Relaxed structures from a DFT study of Be on Si's site at the Si core of the 90° Shockley partial in SiC (F-43m)

They can include metastable forms and reference structures, such as a clean host or a free molecule. Learned potentials proposed many of the starting structures, and made any amorphous part.

The defect in the dipole's cell (BeC288Si287, charge +1, net moment 1 μB), relaxed in r2SCAN:
576
Lattice="15.0888 -15.1411 0.0158 16.9147 15.1411 -0.0209 0 0 12.3218" pbc="T T T"
C 15.721 -12.927 0.014
Si 17.468 -12.281 0.015
C 12.057 -10.417 0.013
C 17.4 -10.397 0.012
Si 13.838 -9.78 0.012
C 8.443 -7.885 0.019
C 13.824 -7.884 0.008
C 19.14 -7.869 0.005
Si 15.609 -7.255 0.006
Si 10.241 -7.246 0.007
C 20.928 -5.378 0.005
Si 22.701 -4.783 0.021
Si 6.622 -4.682 0.015
C 22.754 -2.898 0.021
C 27.851 -2.916 0.007
C 6.573 -2.771 0.013
Si 2.891 -2.197 0.014
C 2.642 -0.308 0.035
C 14.249 -0.316 0.001
Si 0.826 0.323 0.006
Si 6.168 0.406 0.04
C 16.257 2.209 -0.006
C 27.272 2.156 0.006
Si 29.048 2.828 -0.004
C 12.84 4.745 -0.002
C 18.146 4.733 -0.002
C 23.547 4.68 0.029
Si 25.351 5.327 0.006
Si 14.615 5.369 -0.002
Si 19.947 5.355 0.004
C 9.342 7.244 -0.004
C 14.63 7.247 0.003
C 19.969 7.256 0.002
Si 11.105 7.854 0.017
Si 16.398 7.885 -0.002
Si 21.761 7.891 0.008
C 11.085 9.716 0.046
C 16.367 9.773 -0.004
C 21.747 9.801 -0.001
Si 12.831 10.356 0.004
Si 18.134 10.408 -0.006
C 18.045 12.3 -0.013
Si 14.477 12.907 -0.017
Si 23.542 2.754 0.065
Si 24.525 -2.322 0.169
C 25.059 -0.499 0.606
C 26.595 -0.494 1.316
Be 8.494 0.577 1.437
C 13.06 -12.937 1.549
C 20.038 -10.367 1.539
Si 16.509 -9.77 1.55
C 11.131 -7.891 1.55
C 16.493 -7.885 1.546
C 21.778 -7.879 1.541
Si 12.929 -7.258 1.549
Si 23.548 -7.29 1.548
Si 18.263 -7.25 1.545
C 12.964 -5.354 1.546
C 18.292 -5.369 1.541
Si 20.067 -4.751 1.544
Si 9.364 -4.673 1.523
Si 14.77 -4.734 1.543
C 20.148 -2.868 1.536
C 14.87 -2.839 1.541
C 9.403 -2.75 1.481
Si 11.28 -2.181 1.517
Si 16.689 -2.208 1.534
C 22.168 -0.381 1.486
C 11.544 -0.285 1.526
C 16.914 -0.321 1.519
Si 13.417 0.344 1.53
Si 18.749 0.311 1.494
Si 30.183 0.311 1.513
C 3.277 2.232 1.539
C 13.603 2.219 1.53
C 18.948 2.198 1.524
C 8.42 2.318 1.508
Si 15.402 2.849 1.532
Si 20.788 2.803 1.531
Si 4.997 2.91 1.519
Si 10.14 2.918 1.54
C 15.48 4.733 1.537
C 20.841 4.708 1.541
C 26.244 4.663 1.54
C 10.211 4.777 1.532
Si 6.703 5.407 1.514
Si 11.974 5.374 1.543
Si 17.267 5.367 1.538
C 17.288 7.258 1.539
Si 13.745 7.871 1.545
Si 19.072 7.89 1.54
C 13.717 9.748 1.547
C 19.048 9.789 1.537
Si 15.467 10.394 1.536
Si 20.83 10.43 1.538
C 15.38 12.28 1.525
Si 17.12 12.929 1.525
C 16.904 14.821 1.521
Si 14.821 -12.296 1.553
C 14.743 -10.407 1.551
Si 11.132 -9.808 1.554
Si 7.544 -7.238 1.561
C 23.544 -5.443 1.557
C 7.551 -5.304 1.552
Si 25.294 -4.836 1.624
C 3.845 -2.808 1.558
Si 21.924 -2.271 1.551
Si 26.969 -2.329 1.554
Si 5.636 -2.154 1.569
C 5.396 -0.257 1.603
Si 3.497 0.352 1.556
Si 26.271 2.724 1.553
Si 22.651 5.325 1.567
C 11.986 7.238 1.553
C 22.666 7.249 1.551
C 25.266 -2.994 1.714
C 24.383 2.106 1.656
Si 23.919 0.232 1.867
Si 8.564 -2.109 3.044
C 8.947 -0.269 2.981
C 19.536 -0.335 3.05
C 29.289 -0.337 3.013
Si 21.335 0.268 3.015
Si 27.407 0.264 2.964
Si 7.595 2.96 3.022
C 15.726 -12.927 3.092
Si 17.472 -12.282 3.096
C 12.053 -10.425 3.091
C 17.4 -10.401 3.09
Si 13.836 -9.785 3.089
Si 19.152 -9.757 3.086
C 8.442 -7.889 3.098
C 13.825 -7.889 3.086
C 19.134 -7.887 3.084
Si 15.608 -7.258 3.085
Si 20.897 -7.269 3.082
Si 10.237 -7.24 3.088
C 15.645 -5.367 3.081
C 20.904 -5.413 3.084
C 10.256 -5.312 3.079
Si 22.671 -4.843 3.09
Si 6.651 -4.655 3.098
Si 12.075 -4.708 3.083
Si 17.431 -4.736 3.08
C 22.676 -3.018 3.087
C 27.854 -2.903 3.101
C 12.146 -2.8 3.08
C 17.53 -2.848 3.074
C 6.644 -2.692 3.1
Si 2.883 -2.201 3.091
Si 14.002 -2.201 3.077
Si 19.322 -2.224 3.073
C 2.656 -0.305 3.088
C 14.22 -0.312 3.075
Si 0.837 0.325 3.072
Si 16.067 0.324 3.064
Si 10.738 0.379 3.083
C 10.986 2.244 3.067
C 16.26 2.209 3.067
C 21.652 2.156 3.093
C 27.247 2.162 3.065
C 5.839 2.343 3.086
Si 18.072 2.839 3.067
Si 29.037 2.817 3.062
Si 12.764 2.858 3.076
C 12.836 4.734 3.081
C 18.149 4.732 3.074
C 23.543 4.678 3.129
C 7.574 4.81 3.062
Si 25.351 5.323 3.088
Si 9.339 5.401 3.071
Si 14.61 5.363 3.08
Si 19.951 5.355 3.08
C 14.627 7.244 3.083
C 9.339 7.253 3.08
C 19.974 7.261 3.08
Si 11.108 7.849 3.099
Si 16.396 7.882 3.08
Si 21.769 7.898 3.087
C 11.094 9.7 3.127
C 16.365 9.771 3.076
C 21.763 9.822 3.079
Si 12.83 10.359 3.093
Si 18.131 10.406 3.075
C 18.04 12.298 3.066
Si 14.472 12.916 3.057
Si 5.97 0.515 3.19
Si 23.531 2.755 3.185
Si 24.358 -2.347 3.266
C 23.843 -0.513 3.731
C 22.3 -0.501 4.401
Si 8.183 0.53 4.405
C 26.739 -0.381 4.548
C 13.046 -12.94 4.624
Si 14.814 -12.301 4.63
C 14.738 -10.411 4.631
C 20.033 -10.363 4.636
Si 11.151 -9.786 4.632
Si 16.506 -9.774 4.63
C 11.141 -7.879 4.626
C 16.49 -7.888 4.626
C 21.777 -7.872 4.625
Si 12.935 -7.252 4.624
Si 18.259 -7.254 4.623
Si 23.547 -7.279 4.636
Si 7.543 -7.242 4.64
C 12.969 -5.352 4.617
C 18.287 -5.375 4.621
C 23.546 -5.426 4.643
C 7.549 -5.311 4.638
Si 20.061 -4.764 4.621
Si 9.362 -4.675 4.63
Si 14.772 -4.731 4.618
C 20.133 -2.891 4.617
C 3.82 -2.83 4.629
C 14.874 -2.839 4.61
C 9.391 -2.746 4.63
Si 21.906 -2.327 4.608
Si 26.964 -2.272 4.632
Si 5.593 -2.171 4.633
Si 11.276 -2.157 4.64
Si 16.688 -2.206 4.611
C 16.909 -0.319 4.601
Si 3.438 0.347 4.644
Si 13.397 0.342 4.628
Si 18.725 0.315 4.591
Si 30.163 0.309 4.572
C 3.264 2.232 4.628
C 13.619 2.221 4.611
C 18.935 2.204 4.61
C 8.43 2.334 4.589
Si 15.409 2.847 4.61
Si 20.768 2.817 4.617
Si 26.341 2.804 4.638
Si 4.984 2.916 4.64
Si 10.193 2.922 4.609
C 15.485 4.734 4.617
C 20.834 4.717 4.625
C 26.28 4.708 4.623
C 10.21 4.778 4.611
Si 22.644 5.336 4.649
Si 6.698 5.413 4.604
Si 11.981 5.377 4.625
Si 17.269 5.365 4.616
C 11.987 7.239 4.637
C 17.288 7.255 4.619
C 22.663 7.254 4.632
Si 13.749 7.87 4.625
Si 19.07 7.884 4.62
C 13.721 9.744 4.627
C 19.041 9.78 4.615
Si 15.468 10.397 4.616
Si 20.82 10.416 4.617
C 15.379 12.287 4.603
Si 17.121 12.931 4.604
C 16.907 14.824 4.586
Si 25.304 -4.824 4.682
C 25.281 -2.972 4.738
C 5.227 -0.288 4.68
C 11.529 -0.265 4.657
C 24.558 2.14 4.741
Si 24.99 0.258 4.953
C 7.809 -0.292 6.034
Si 21.506 0.26 6.043
C 12.187 -2.824 6.146
Si 8.324 -2.156 6.115
Si 19.332 -2.219 6.147
C 14.274 -0.314 6.139
C 19.62 -0.337 6.094
C 29.373 -0.339 6.129
Si 16.077 0.324 6.137
Si 27.574 0.263 6.082
C 16.267 2.211 6.15
C 21.683 2.157 6.134
Si 18.072 2.843 6.15
Si 7.581 2.955 6.133
C 7.575 4.803 6.14
C 18.043 12.3 6.149
Si 14.479 12.908 6.145
C 15.718 -12.928 6.174
Si 17.462 -12.282 6.181
C 12.057 -10.418 6.173
C 17.398 -10.397 6.172
Si 13.839 -9.781 6.172
Si 19.148 -9.739 6.169
C 8.443 -7.887 6.18
C 13.825 -7.885 6.167
C 19.138 -7.867 6.165
Si 15.609 -7.255 6.166
Si 10.242 -7.248 6.167
Si 20.906 -7.246 6.164
C 15.644 -5.363 6.161
C 20.927 -5.375 6.166
C 10.272 -5.335 6.155
Si 22.701 -4.782 6.181
Si 6.604 -4.706 6.177
Si 12.088 -4.72 6.157
Si 17.431 -4.733 6.16
C 22.754 -2.898 6.182
C 27.852 -2.915 6.168
C 6.531 -2.811 6.176
C 17.532 -2.843 6.153
Si 2.888 -2.201 6.178
Si 14.025 -2.199 6.15
C 2.651 -0.308 6.194
Si 0.828 0.324 6.165
Si 6.053 0.369 6.217
C 27.273 2.156 6.167
C 5.875 2.258 6.163
C 11.067 2.353 6.153
Si 23.542 2.754 6.225
Si 29.049 2.827 6.157
Si 12.82 2.904 6.155
C 18.148 4.733 6.158
C 23.547 4.68 6.19
C 12.864 4.768 6.163
Si 25.351 5.326 6.167
Si 9.341 5.399 6.151
Si 14.628 5.381 6.16
Si 19.947 5.353 6.164
C 9.34 7.249 6.158
C 14.637 7.257 6.165
C 19.966 7.252 6.163
Si 11.105 7.858 6.179
Si 16.402 7.889 6.16
Si 21.756 7.882 6.169
C 11.085 9.719 6.207
C 16.369 9.776 6.157
C 21.734 9.786 6.161
Si 12.832 10.358 6.165
Si 18.133 10.409 6.156
Si 24.526 -2.322 6.33
Si 10.903 0.509 6.277
C 25.059 -0.499 6.767
Si 8.811 0.52 7.36
C 26.595 -0.493 7.477
C 9.415 -2.739 7.619
C 22.166 -0.38 7.646
C 8.447 2.33 7.644
C 13.061 -12.937 7.71
Si 14.821 -12.297 7.716
C 14.742 -10.407 7.713
C 20.031 -10.363 7.699
Si 11.133 -9.809 7.715
Si 16.508 -9.771 7.713
C 11.132 -7.892 7.71
C 16.492 -7.884 7.707
C 21.775 -7.872 7.701
Si 12.931 -7.258 7.707
Si 23.546 -7.285 7.711
Si 7.546 -7.238 7.723
Si 18.262 -7.248 7.706
C 12.967 -5.356 7.702
C 18.291 -5.366 7.702
C 23.544 -5.44 7.718
C 7.554 -5.303 7.712
Si 9.371 -4.672 7.674
Si 14.771 -4.732 7.701
Si 20.066 -4.749 7.705
C 20.146 -2.865 7.697
C 3.835 -2.816 7.723
C 14.874 -2.837 7.696
Si 21.923 -2.27 7.711
Si 26.97 -2.328 7.716
Si 5.617 -2.15 7.74
Si 11.336 -2.159 7.675
Si 16.692 -2.204 7.692
C 11.753 -0.302 7.718
C 16.923 -0.317 7.674
Si 3.494 0.346 7.741
Si 13.496 0.33 7.697
Si 18.752 0.312 7.652
Si 30.187 0.312 7.675
C 3.265 2.229 7.703
C 13.642 2.22 7.693
C 18.951 2.2 7.685
Si 26.271 2.724 7.714
Si 20.789 2.804 7.692
Si 4.981 2.91 7.694
Si 15.421 2.852 7.694
Si 10.198 2.959 7.683
C 15.492 4.738 7.699
C 20.842 4.709 7.703
C 26.244 4.663 7.702
C 10.218 4.803 7.699
Si 22.652 5.325 7.729
Si 6.693 5.416 7.677
Si 11.989 5.388 7.702
Si 17.273 5.369 7.699
C 11.99 7.248 7.715
C 22.667 7.249 7.712
C 17.291 7.26 7.701
Si 13.75 7.877 7.706
Si 19.072 7.89 7.702
C 13.719 9.752 7.709
C 19.046 9.787 7.699
Si 15.469 10.397 7.698
Si 20.826 10.427 7.7
C 15.382 12.283 7.687
Si 17.122 12.93 7.689
C 16.913 14.822 7.685
Si 25.294 -4.834 7.785
C 5.341 -0.26 7.797
C 24.382 2.106 7.817
C 25.266 -2.992 7.875
Si 23.918 0.233 8.028
C 9.113 -0.278 9.056
Si 27.408 0.264 9.125
Si 19.151 -9.755 9.249
C 13.825 -7.888 9.248
C 19.133 -7.885 9.246
Si 15.608 -7.256 9.246
Si 20.895 -7.267 9.244
Si 10.238 -7.239 9.247
C 15.644 -5.365 9.242
C 20.903 -5.411 9.245
C 10.261 -5.31 9.234
Si 12.083 -4.714 9.241
Si 17.43 -4.734 9.242
C 22.676 -3.016 9.248
C 12.169 -2.813 9.24
C 17.529 -2.845 9.236
Si 14.024 -2.198 9.239
Si 19.322 -2.222 9.235
Si 8.61 -2.109 9.193
C 19.535 -0.333 9.213
C 29.29 -0.336 9.174
Si 0.843 0.324 9.244
Si 16.1 0.325 9.235
Si 21.334 0.27 9.177
Si 10.873 0.35 9.208
C 11.013 2.239 9.211
C 16.274 2.212 9.234
C 27.248 2.162 9.227
C 5.828 2.351 9.238
Si 18.08 2.842 9.231
Si 29.038 2.817 9.224
Si 12.785 2.861 9.224
Si 7.573 2.966 9.187
C 12.844 4.737 9.239
C 18.154 4.735 9.237
C 7.577 4.815 9.207
Si 25.352 5.324 9.249
Si 9.339 5.411 9.232
Si 14.617 5.366 9.238
Si 19.954 5.358 9.242
C 14.63 7.246 9.244
C 9.339 7.26 9.242
C 19.978 7.264 9.241
Si 16.398 7.884 9.24
Si 21.773 7.903 9.248
C 16.367 9.772 9.238
C 21.77 9.829 9.239
Si 18.132 10.408 9.237
C 18.041 12.298 9.23
Si 14.473 12.917 9.218
C 15.725 -12.927 9.257
Si 17.472 -12.285 9.263
C 12.054 -10.425 9.252
C 17.399 -10.402 9.253
Si 13.836 -9.784 9.251
C 8.443 -7.887 9.26
Si 22.67 -4.842 9.252
Si 6.66 -4.642 9.258
C 27.855 -2.901 9.263
C 6.662 -2.671 9.258
Si 2.884 -2.199 9.259
C 2.658 -0.306 9.271
C 14.29 -0.311 9.252
C 21.652 2.157 9.255
Si 23.531 2.756 9.346
C 23.544 4.68 9.291
Si 11.109 7.852 9.261
C 11.094 9.703 9.289
Si 12.831 10.361 9.254
Si 24.358 -2.346 9.427
Si 6.054 0.505 9.387
C 23.842 -0.512 9.892
Si 8.164 0.529 10.427
C 22.3 -0.5 10.563
C 26.738 -0.38 10.709
Si 30.162 0.309 10.735
C 8.429 2.346 10.709
Si 10.17 2.916 10.732
C 13.046 -12.94 10.787
Si 14.815 -12.301 10.793
C 14.738 -10.41 10.793
C 20.035 -10.359 10.797
Si 11.151 -9.785 10.793
Si 16.506 -9.773 10.792
C 11.141 -7.876 10.787
C 16.49 -7.887 10.788
C 21.779 -7.873 10.784
Si 12.935 -7.252 10.787
Si 18.26 -7.253 10.785
Si 23.548 -7.278 10.799
Si 7.546 -7.235 10.801
C 12.97 -5.354 10.781
C 18.287 -5.374 10.783
C 23.546 -5.425 10.804
C 7.557 -5.301 10.797
Si 20.06 -4.764 10.783
Si 25.303 -4.823 10.843
Si 9.371 -4.672 10.787
Si 14.773 -4.732 10.782
C 20.133 -2.89 10.779
C 3.834 -2.823 10.791
C 14.877 -2.84 10.78
C 9.422 -2.745 10.782
Si 21.906 -2.327 10.77
Si 26.964 -2.272 10.793
Si 11.299 -2.185 10.79
Si 16.692 -2.206 10.778
Si 5.611 -2.143 10.803
C 11.584 -0.292 10.796
C 16.919 -0.318 10.779
Si 3.47 0.342 10.828
Si 13.451 0.342 10.781
Si 18.731 0.316 10.761
C 3.271 2.23 10.793
C 13.616 2.219 10.775
C 18.938 2.205 10.776
Si 15.413 2.849 10.773
Si 20.77 2.819 10.78
Si 26.341 2.805 10.799
Si 4.991 2.917 10.789
C 15.485 4.734 10.779
C 20.836 4.72 10.788
C 26.28 4.709 10.784
C 10.213 4.773 10.765
Si 22.646 5.339 10.811
Si 6.701 5.409 10.762
Si 11.977 5.375 10.778
Si 17.271 5.366 10.778
C 11.987 7.237 10.796
C 17.29 7.256 10.78
C 22.666 7.259 10.793
Si 13.748 7.868 10.785
Si 19.073 7.888 10.781
C 13.721 9.742 10.788
C 19.047 9.784 10.776
Si 15.467 10.397 10.777
Si 20.828 10.425 10.778
C 15.379 12.287 10.765
Si 17.12 12.931 10.766
C 16.903 14.824 10.751
C 25.281 -2.972 10.9
C 5.25 -0.275 10.885
C 24.558 2.141 10.902
Si 24.99 0.259 11.114
C 8.137 -0.23 12.173
Si 21.508 0.26 12.207
Si 27.572 0.263 12.243
Si 19.152 -9.741 12.329
Si 20.908 -7.25 12.325
C 15.644 -5.364 12.324
C 10.27 -5.332 12.319
Si 12.087 -4.723 12.323
Si 17.432 -4.735 12.323
C 12.18 -2.824 12.32
C 17.533 -2.845 12.318
Si 14.02 -2.207 12.32
Si 19.333 -2.22 12.311
Si 8.39 -2.108 12.28
C 19.623 -0.338 12.26
C 29.369 -0.34 12.289
Si 16.071 0.322 12.312
Si 10.921 0.48 12.306
C 21.684 2.157 12.297
C 5.893 2.271 12.314
C 10.991 2.293 12.301
Si 18.069 2.843 12.313
Si 7.612 2.938 12.297
Si 12.786 2.882 12.311
C 7.581 4.798 12.293
Si 9.342 5.391 12.309
